Simulation summary

At the PBEsol level, Ir5GaAl4 [P4/mmm] (on the lattice of Co5GaAl4) shows an electronic density of states near the Fermi level (within about 0.2 eV) of 0.208 states/eV per atom, a shear modulus (VRH average) of 205.4 GPa, an aggregate Young's modulus Y (VRH) of 544.1 GPa, an elastic tensor component C11 of 722.3 GPa, an elastic tensor component C12 of 409.4 GPa and an elastic tensor component C13 of 410.8 GPa. At the PBEsol level, RuIr6Ni [P4/mmm, #123] shows an electronic density of states near the Fermi level (within about 0.2 eV) of 1.018 states/eV per atom, a shear modulus (VRH average) of 217.8 GPa, an aggregate Young's modulus Y (VRH) of 543.9 GPa, an elastic tensor component C11 of 590.4 GPa, an elastic tensor component C12 of 250.2 GPa and an elastic tensor component C13 of 245.3 GPa. According to r2SCAN, MnCoBi3 [Cmmm] (on the lattice of MnRhBi3) has an electronic density of states near the Fermi level (within about 0.2 eV) of 0.523 states/eV per atom, a spin polarization near the Fermi level of -22.25 % and a largest atomic spin magnetic moment of 4.126 μ_B. At the r2SCAN level, Rh3Ga [I4/mmm, #139] shows an electronic density of states near the Fermi level (within about 0.2 eV) of 0.732 states/eV per atom and an average electron speed at the Fermi level of 2.371 10⁵ m/s. According to r2SCAN+rVV10, VSn2S6 [R-3, #148] (lattice fixed to that of NbSn2S6) has an electronic density of states near the Fermi level (within about 0.2 eV) of 0.385 states/eV per atom. According to PBEsol+SOC, PdCoSn [P4/nmm] has an electronic density of states near the Fermi level (within about 0.2 eV) of 1.187 states/eV per atom, a largest atomic spin magnetic moment of 0.902 μ_B and a maximum magnitude of the site-projected orbital moment of 0.072 μ_B. At the PBEsol level, Mn8Ge [I4/mmm] (+0.8% biaxial strain in the (001) plane) shows an electronic density of states near the Fermi level (within about 0.2 eV) of 1.218 states/eV per atom, a strain energy Es of 1.128 meV atom⁻¹ and a direction-averaged in-plane stress σip (positive for tension) of 2.151 GPa. At the r2SCAN level, ZrTiVN3 [P3m1, #156] (-1.5% (11-20) biaxial strain) shows an electronic density of states near the Fermi level (within about 0.2 eV) of 0.504 states/eV per atom, a strain energy Es of 8.210 meV atom⁻¹ and a direction-averaged in-plane stress σip (positive for tension) of -8.555 GPa. According to PBEsol, NbS [P-6m2, #187] has an electronic density of states near the Fermi level (within about 0.2 eV) of 0.603 states/eV per atom and an average electron speed at the Fermi level of 5.784 10⁵ m/s. According to r2SCAN, LaAuInGa2 [Imm2, #44] has an electronic density of states near the Fermi level (within about 0.2 eV) of 0.269 states/eV per atom. According to mBEEF, NiRu6Al [P4/mmm, #123] (lattice fixed to that of NiCu6Al) has an electronic density of states near the Fermi level (within about 0.2 eV) of 1.049 states/eV per atom. According to r2SCAN, Zr2PdSi2 [Immm, #71] (ε_[010] = +2%, uniaxial) has an electronic density of states near the Fermi level (within about 0.2 eV) of 0.563 states/eV per atom, a strain energy Es of 4.318 meV atom⁻¹ and a uniaxial stress σ (positive in tension) of 4.052 GPa.